DFT results

GGA-PBEsol gives AlCu in P-6m2 (-2% uniaxial strain along [1-100]) a DOS within ~0.2 eV of EF of 0.238 states/eV per atom, a Fermi velocity averaged over the Fermi surface of 8.248 10⁵ m/s, a strain energy of 1.446 meV per atom and a σ (uniaxial, tension positive) of -2.422 GPa.

BLYP predicts that ordered Hf0.2Ti0.8N in R-3m (+1.5% uniaxial strain along [11-20]) has a DOS within ~0.2 eV of EF of 0.424 states/eV per atom.

GGA-PBEsol gives LuTaPtZn in P4mm a DOS within ~0.2 eV of EF of 0.678 states/eV per atom and a Fermi velocity averaged over the Fermi surface of 3.781 10⁵ m/s.

r²SCAN gives CrCoBr4 in Cmmm (at 6 GPa) a DOS within ~0.2 eV of EF of 0.405 states/eV per atom, a spin polarisation in the vicinity of the Fermi level of 100 % and a maximum site-projected spin moment of 3.130 μB.

GGA-PBE predicts that YPt5 in P6/mmm has a DOS within ~0.2 eV of EF of 0.718 states/eV per atom.

LDA gives NiMn in R-3m (-1.5% biaxial strain in the (0001) plane) a DOS within ~0.2 eV of EF of 1.582 states/eV per atom, a Fermi velocity averaged over the Fermi surface of 2.935 10⁵ m/s, a strain energy of 9.949 meV per atom and an average of the two in-plane principal stresses (tension taken as positive) of -10.88 GPa.

vdW-DF-cx predicts that Ta2PdS6 in C2/m (+3.38% shear strain between [010] and [001]) has a DOS within ~0.2 eV of EF of 0.142 states/eV per atom, a strain energy of 2.071 meV per atom and a shear component of the stress tensor of 1.025 GPa.

GGA-PBE gives NbMoN2 in P3m1 a DOS within ~0.2 eV of EF of 0.595 states/eV per atom and a Fermi velocity averaged over the Fermi surface of 3.172 10⁵ m/s.

GGA-PBE predicts that WAl2 in Cmmm has a DOS within ~0.2 eV of EF of 0.573 states/eV per atom.

WC gives SnH in P42/mmc a DOS within ~0.2 eV of EF of 0.285 states/eV per atom and a Fermi velocity averaged over the Fermi surface of 9.707 10⁵ m/s.

GGA-PBE gives TiTa3NbC5 in Imm2 (+1.5% uniaxial strain along [001]) a DOS within ~0.2 eV of EF of 0.316 states/eV per atom, a strain energy of 3.624 meV per atom and a σ (uniaxial, tension positive) of 7.074 GPa.

r2SCAN+rVV10 predicts that TaSTe in R3m has a DOS within ~0.2 eV of EF of 0.924 states/eV per atom and a Fermi velocity averaged over the Fermi surface of 2.186 10⁵ m/s.

PW91 predicts that PdNi3 in Cmmm (+1% uniaxial strain along [001], other dimensions held) has a DOS within ~0.2 eV of EF of 1.667 states/eV per atom, a spin polarisation in the vicinity of the Fermi level of -79.85 % and a maximum site-projected spin moment of 0.772 μB.

r²SCAN gives NiAs-type PtSn a DOS within ~0.2 eV of EF of 0.345 states/eV per atom and a Fermi velocity averaged over the Fermi surface of 10.23 10⁵ m/s.

GGA-PBE predicts that LaPd2Al3 in P6/mmm has a DOS within ~0.2 eV of EF of 0.473 states/eV per atom.

GGA-PBE predicts that TiHfSi2 in Pmmm has a DOS within ~0.2 eV of EF of 0.490 states/eV per atom and a Fermi velocity averaged over the Fermi surface of 4.542 10⁵ m/s.